Computed values

crystal; space group; system; theory; remark; result
Al6BaPt; P4/mmm; Al_Pt^0 center, 32-atom cell; mTASK; -; density of states within about 0.4 eV of the Fermi level 0.216 states/eV per atom
AuCu2Ni6Sn3; I4/mmm; Sn_Cu^0 center, 24-atom cell, from the pure elements; DFT (LDA); doubtful: it includes the strain energy of another functional's geometry; formation energy 0.6 eV
IrMgPtZn; F-43m; Mg_Ir^0 center, 32-atom cell; DFT-r2SCAN; -; "mean outward shift of the defect site's first shell of neighbours 0.084 Å; largest shift of a host atom 0.094 Å"
Hg2MgTe6Zn3; P3m1; V_Zn^0 center (site 3 of 3), 48-atom cell, from the pure elements; r²SCAN+SOC; doubtful: it includes the strain energy of another functional's geometry; formation energy 2.1 eV
Ag2BaSe2SiTe2(100); C2; 3.7 Å film; DFT-HSE06; -; calculated smallest direct gap 2.644 eV
GaAlBAs2P; C2; -; DFT-HSE06; -; "density 4.269 g/cm³; mean distance to the nearest neighbour 2.243 Å; lattice constant a 5.243 Å; lattice constant b 16.34 Å; lattice constant c 5.236 Å; β of the conventional cell 90.25 °"
Ir3V2Zn(101); P4/mmm; 10.7 Å film; DFT-HSE06; -; work function 4.3 eV
B4MnTa; P6/mmm; Cu_Mn center, 1 in 8; SOGGA; doubtful: it includes the strain energy of another functional's geometry; substitution energy 2.2 eV
W2O3Br4; C2/m; -; DFT (LDA); doubtful: it includes the strain energy of another functional's geometry; formation energy -1.7 eV/atom
CsMg2Zn2As3; Pmmm; Li substituting for Zn, 1 in 8; DFT-HSE06; doubtful: it includes the strain energy of another functional's geometry; substitution energy 0.2 eV
elemental bismuth (Bi); P63/mmc; (0001) facet, 10.4 Å film; PBEsol+D3(BJ); doubtful; density of states within about 0.2 eV of the Fermi level 0.361 states/eV per atom
Br2CdCl2Rb2; I4/mmm; -; PET-OMAD-S (machine-learned potential); -; "shear modulus (Hill average) 7.33 GPa; Young's modulus (Hill average) 19.50 GPa; elastic constant C11 39.19 GPa; elastic constant C12 8.64 GPa; elastic constant C13 10.84 GPa; elastic constant C33 32.95 GPa"
Ti2Rh; I4/mmm; -; r²SCAN-L; -; "density of states within about 0.2 eV of the Fermi level 0.478 states/eV per atom; mean Fermi velocity 3.977 10⁵ m/s"
CaCu6O8; Fm-3m; Fe_Cu center, 1 in 24; DFT-HSE06; doubtful: the cells may be in different spin or electronic states, so their differences needn't come from the stated change; density of states within about 0.4 eV of the Fermi level 0.003 states/eV per atom
Al3As2Ga3N4; P3m1; -; HSEsol; -; density of states within about 0.4 eV of the Fermi level 0.075 states/eV per atom
Ca2Cl2S; R-3m; -; rVV10; -; "elastic constant C44 9.22 GPa; Poisson's ratio (Hill average) 0.268"